DFT results

theta-aluminium oxide, F_O-Mg_Al complex, charge -1, spin 1/2, on the O site with 3 Al at a mean 1.83 Å and the Al site with 6 O at a mean 1.93 Å, about C1 symmetry, nucleus: Al with 6 O at 1.78 to 2.04 Å, 3.23 Å from the atom with the most spin; HSE06 (remark: this charge is never the stable one); quadrupole coupling constant C_Q(²⁷Al) -8.48 MHz; nuclear quadrupole coupling asymmetry η 0.56; local spin population from Voronoi analysis 0.014 electrons; spin-up minus spin-down s occupation in the atom's PAW sphere 0.008 electrons; local p-channel spin population (PAW-sphere projection) 0.005 electrons; d-orbital spin population in the atom's PAW sphere 0.002 electrons
wurtzite aluminium nitride, Ta_Al, charge -1, spin 3/2, about Cs symmetry, nucleus: Al with 4 N at 1.85 to 1.91 Å, 3.34 Å from the atom with the most spin; PBEsol on HSE06 geometries (remark: sensitive to the k-mesh); quadrupole coupling constant C_Q(²⁷Al) -3.44 MHz; local spin population from Voronoi analysis 0.022 electrons